- NiSrO2 (Pnma, No. 62), using the SrZnO2 cell parameters: GGA-PBEsol mean distance to the nearest neighbour 2.134 Å, mean distance from the Ni site to its 4 nearest neighbours 2.060 Å
- TiHfSrPbO6 (Pmm2, No. 25), using the BaSrHfTiO6 cell parameters: GGA-PBEsol mean distance to the nearest neighbour 2.062 Å, mean distance from the Pb site to its 12 nearest neighbours 2.898 Å
- GaSc2N3 (P4/mmm, No. 123), using the Sc2AlN3 cell parameters: GGA-PBEsol mean distance to the nearest neighbour 2.144 Å, mean distance from the Ga site to its 6 nearest neighbours 2.170 Å
- FeCa2O3Cl, freestanding sheet, both in-plane lattice constants changed by -1%: GGA-PBE mean distance to the nearest neighbour 2.186 Å, height between the outermost atoms 12.01 Å, shortest distance from Fe to its first shell of neighbours 1.912 Å, longest distance from Fe to its first shell of neighbours 1.940 Å
- GaPdCo6N2 (P4/mmm, No. 123), +3% shear, axes [110] and [001]: GGA-PBEsol mean distance to the nearest neighbour 1.999 Å, shortest distance from Ga to its first shell of neighbours 2.539 Å, longest distance from Ga to its first shell of neighbours 2.624 Å
- TaHfSr2O6 (P4/mmm, No. 123), +4.5% shear, axes [001] and [110]: GGA-PBE mean distance to the nearest neighbour 2.203 Å, shortest distance from O to its first shell of neighbours 2.025 Å, longest distance from O to its first shell of neighbours 2.087 Å
- Al2Th3 (P4/mbm, No. 127), +3% equibiaxial strain in (001), other strain components zero: r²SCAN mean distance to the nearest neighbour 3.110 Å, shortest distance from Th to its first shell of neighbours 3.183 Å, longest distance from Th to its first shell of neighbours 3.742 Å
- In2AlAs3 (I-4m2), on the lattice of In2AlP3: GGA-PBEsol mean distance to the nearest neighbour 2.459 Å, mean distance from the As site to its 4 nearest neighbours 2.484 Å
- Ga2PbTe4, freestanding sheet: GGA-PBEsol mean distance to the nearest neighbour 2.858 Å, height between the outermost atoms 10.51 Å, lattice constant a 4.088 Å, mean distance from the Ga site to its 6 nearest neighbours 2.856 Å
- SnSiO4 (P2, No. 3), uniaxial ε_[010] = +1.5%, ε⊥ = 0: GGA-PBEsol mean distance to the nearest neighbour 1.716 Å, shortest distance from Sn to its first shell of neighbours 1.929 Å, longest distance from Sn to its first shell of neighbours 1.951 Å
- Pd8SiGe3 (P-6m2, No. 187), using the Ni8SiGe3 cell parameters: GGA-PBE mean distance to the nearest neighbour 2.381 Å, mean distance from the Pd site to its first shell of neighbours 2.581 Å
- BaPbTi2O6 (Pmm2), +1.6% biaxial strain in the (010) plane, other dimensions held: GGA-PBEsol mean distance to the nearest neighbour 2.042 Å, shortest distance from Pb to its first shell of neighbours 2.498 Å, longest distance from Pb to its first shell of neighbours 2.855 Å